First-principles data

| Formula | Case | Functional | Remark | Result |
|---|---|---|---|---|
| InGaZnO4 with an amorphous structure | O atom (bonded to 3 In and 1 Ga; 3.85 Å from the defect) at an O vacancy (charge +2; the missing O was bonded to 1 In and 3 Zn; nearest metals Zn at 2.0 Å, Zn at 2.1 Å, In at 2.3 Å, Zn at 2.6 Å and In at 3.2 Å) | DFT (r2SCAN) | such values missed their lab check; a learned potential made the glass | quadrupole coupling C_Q of ¹⁷O 2.35 MHz; field-gradient asymmetry η 0.21 |
| a-InGaO (In:Ga = 3:1) | O atom (bonded to 2 In and 2 Ga at 1.86 to 2.55 Å), non-defective cell, melt-quench realization 2 | r2SCAN with semicore states | such values missed their lab check; a learned potential made the glass | quadrupole coupling C_Q of ¹⁷O 4.61 MHz |